Calculated properties

- diamond cubic Si [Fd-3m], interstitial Fe, charge +1, spin 3/2, about C3v symmetry, nucleus: Si with 4 Si at 2.35 to 2.42 Å and 1 Fe at 2.43 Å, 2.43 Å from the atom with the most spin, mean of 3 alike: r2SCAN on HSE06 geometries net spin on the atom (in its Voronoi cell) 0.054 electrons
- 3C-SiC [F-43m], N on C's site next to a vacancy of Si, 3C polytype, charge 0, spin 3/2, about C3v symmetry, nucleus: Si with 4 C at 1.88 to 1.89 Å, 4.6 Å from the atom with the most spin, mean of 3 alike: hybrid DFT (HSE06) (remark: a state with opposed spins is lower; not HSE06's ground state) net spin on the atom (in its Voronoi cell) 0.007 electrons, net s spin on the atom (in its PAW sphere) 0.001 electrons, net p spin on the atom (in its PAW sphere) 0.003 electrons, net d spin on the atom (in its PAW sphere) 0.001 electrons
- monoclinic HfO2, Hf-site P (PHf), charge 0, spin 1/2, about C1 symmetry, nucleus: Hf with 7 O at 2.03 to 2.23 Å, 3.44 Å from the atom with the most spin: hybrid DFT (HSE06) (remark: this charge is never the stable one) net spin on the atom (in its Voronoi cell) 0.008 electrons, net p spin on the atom (in its PAW sphere) 0.001 electrons, net d spin on the atom (in its PAW sphere) 0.007 electrons